| crystal | space group | method | remark | energy of formation [eV/atom] |
|---|---|---|---|---|
| Sr3ZnO4 | I-42m | r2SCAN meta-GGA | - | -2.5 |
| ZnMg5Se | P4/mmm, No. 123 | AM05 | - | -0.1 |
| In3AuBa | I4mm, No. 107 | r2SCAN meta-GGA | - | -0.6 |
| Ta2YScO8 | P2, No. 3 | HSE06 hybrid DFT | - | -3.4 |
| AuMg3N | Pm-3m, No. 221 | PET-OMAD-S (machine-learned potential) | - | -0.6 |
| MoSi2C3 | P6_3mc, No. 186 | MS-PBEl | - | 0.1 |
| Nb2TaZrN4 | P4mm, No. 99 | r²SCAN+SOC | - | -1.3 |
| Sr2Ag3Al | Cm | r²SCAN+SOC | - | -0.3 |
| YPt2In | Fm-3m | HSE06 hybrid DFT | doubtful: it includes the strain energy of another functional's geometry | -1.1 |
| Sn2TiSr2BaO9 | P3m1, No. 156 | SevenNet-l3i5 (machine-learned potential) | - | -2.5 |
| PbCd4SeTe4 | R3m | rev-vdW-DF2 | - | -0.4 |
| Ti3Te2 | I4/mmm | HSE06+D3(BJ) | - | -0.7 |
| Al4Au3Pt3Ca2 | Cmmm, No. 65 | DFT (PBEsol) | - | -0.8 |
| CdCu2SiS4 | Pc, No. 7 | r²SCAN+rVV10 | - | -0.7 |
| Sn7Sb | I-42m, No. 121 | SCAN+rVV10 | - | 0.0 |
| Ni2NbSi2 | I4/mmm, No. 139 | DFT (PBEsol) | - | -0.7 |
| CsTlZrF6 | P312 | rSCAN | doubtful: it includes the strain energy of another functional's geometry | -3.4 |
| W8Al3B | P422 | r2SCAN meta-GGA | - | 0.1 |
| Ag4PtCu | C2/m, No. 12 | r2SCAN meta-GGA | - | 0.0 |
| HgCs2Se | Fm-3m, No. 225 | DFT (PBEsol) | - | -0.8 |
| hR24-tungsten triboride | - | r2SCAN meta-GGA | - | -0.3 |
| Zr3IrGa5 | P-62m | PET-OMat-S (machine-learned potential) | - | -0.7 |
| Hg2Mg3Se5 | I-4m2, No. 119 | PBEsol+D3 | - | -0.8 |
| GaAlSc2 | P4/mmm, No. 123 | r2SCAN meta-GGA | - | -0.6 |
| RuYNaH6 | F-43m, No. 216 | PET-OMAD-S (machine-learned potential) | - | -0.5 |
| V2MoIr | Fm-3m | r²SCAN+SOC | - | -0.4 |
| GaCuRu | P4/nmm, No. 129 | HSE06 hybrid DFT | - | -0.2 |
| Hf2AlNaO6 | R3, No. 146 | DFT-LDA | - | -3.5 |
| Mo2W4HfTa | P-4m2, No. 115 | PET-MAD-S 1.6 (machine-learned potential) | - | -0.1 |
| PtRhIrNb | Pmmm, No. 47 | PBEsol+SOC | doubtful: it includes the strain energy of another functional's geometry | -0.6 |
| Ti2WTa2C5 | P3m1, No. 156 | r2SCAN meta-GGA | - | -0.3 |
| CuPdTi2 | P4/mmm, No. 123 | AM05 | - | -0.3 |